{"formula": "bare (001) surface of monoclinic HfO2", "case": "C atom (bonded to H and 3 F) of intact adsorbed CHF3, adsorbate coverage of 0.95 per nm²", "xc": "r2SCAN+rVV10", "remark": "the surface is metastable, as it has a lower form; a bond of the surface opens", "r(C-H) [angstrom]": 1.09, "min. C-F bond distance [angstrom]": 1.31, "distance from C to its farthest bonded F neighbor [angstrom]": 1.40, "height h above the top non-H atom of the adsorbate-free slab [angstrom]": 1.6}
{"formula": "a 3-atom Re cluster on monolayer MoS2", "case": "lowest form found, unreacted with the surface", "xc": "DFT-PBEsol", "remark": "the same calculation in r2SCAN+rVV10 missed its lab check; the intact adatom is only metastable; rests on an intact structure that is metastable against reacting with the surface", "average adatom–adatom binding energy per atom of the cluster, isolated-adatom reference (positive = attractive) [eV]": 2.29}
{"formula": "beta-trisilicon tetranitride", "case": "vacancy–P defect pair (V_N–P_Si), at the N site with 3 Si neighbors (average distance 1.74 Å), spin moment 0 μB in the +2 charge state and 1 μB in the +1 charge state", "xc": "hybrid DFT (HSE06)", "remark": "one charge is never the lowest (negative U)", "ε(2+/+) − Ev [eV]": 2.00, "Ec − ε(2+/+) [eV]": 3.76}
{"formula": "interstitial Ir in a bond-switching model of normal-density amorphous SiO2", "case": "charge state +2, EF at midgap, averaged over the lowest-energy site of each cell", "xc": "r2SCAN+rVV10 on r2SCAN geometries", "remark": "not checked against measurements; the glass is a bond-switching model", "solution energy referenced to bulk Ir [eV]": 7.52, "solution energy referenced to the isolated Ir atom [eV]": -0.06}
{"formula": "gas-phase dissociative electron attachment e⁻ + ScH(tBu)2 → ScH(tBu) + tBu⁻", "xc": "PBE0-D3(BJ)//ωB97X-D3(BJ)", "remark": "not checked against measurements", "reaction threshold energy from thermochemistry at 0 K [eV]": 2.72}
{"formula": "reaction Ru(PF3)* → Ru* + PF3* on Ru(0001) precovered with 5.9 CO per nm²", "case": "supercell area of 1.02 nm²", "xc": "optB88-vdW//rev-vdW-DF2", "remark": "the same calculation in rev-vdW-DF2 missed its lab check on clean surfaces' barriers; a bond is so stretched that an adsorbate may be little more than its pieces; a ligand is bound by another atom than usual", "barrier height from the adsorbed reactant to the transition state [eV]": 0.30}
{"formula": "orthorhombic yttrium(III) fluoride", "sg": "Pnma", "case": "P at an interstitial site (P_i)", "xc": "hybrid DFT (HSE06)", "remark": "a lower state may be missing; a charge may not be stable; a further charge may be stable; the carriers may be the host's own; this method missed its lab check", "lowest stable charge state q [e]": -5}
{"formula": "hafnium zirconate (HfZrO4)", "sg": "P-1", "case": "Ca at the Zr position (Ca_Zr), chemically ordered alloy, elemental reservoirs (Δμi = 0 for all species)", "xc": "rev-vdW-DF2 with HSE06 band edges", "remark": "not checked against measurements", "defect formation energy with EF halfway between the VBM and CBM [eV]": 3.18, "thermodynamically stable charge state at EF = E_VBM + Eg/2 [e]": -2}